Crystal, Case, Functional, Remark, Mean energy of the majority-spin Mo d level in the conduction band (above the valence band edge) [eV], Bottom of the majority-spin Mo d level in the conduction band (above the valence band edge) [eV], Top of the majority-spin Mo d level in the conduction band (above the valence band edge) [eV], Filling of the majority-spin Mo d level in the conduction band [%], Share on Mo of the majority-spin Mo d level in the conduction band [%]
"In₂O₃:Mo (Ia-3, [Mo] = 4.8×10²⁰ cm⁻³, 1.56% of In sites)", "periodically repeated neutral dopants, site with 6 O neighbors and point symmetry -3, r2SCAN lattice constants of the pristine host, no SOC", r²SCAN, "not checked against measurements; another form is close in energy, and other methods may prefer it; dopant states pin the Fermi level, so the carrier count is an estimate", 2.08, 1.90, 2.17, 87, 75